Simulation summary

| Compound | Case | Theory | Remark | Intensity-weighted centroid of the harmonic frequencies [1/cm] |
|---|---|---|---|---|
| bare molybdenum (110) substrate | band of the bend of CH bonded to two C and Ru (mixed with the C-C stretch of CH bonded to two C and Ru; the 3rd highest in wavenumber of 6 such; 2 modes per cell) at the reacting site after the step RuCp2 → Ru(C5H5)* + C5H5*, cell covering 1.1 square nanometres | r²SCAN+rVV10 | such values missed their lab check in r2SCAN+rVV10; the product may have lower forms | 1070 |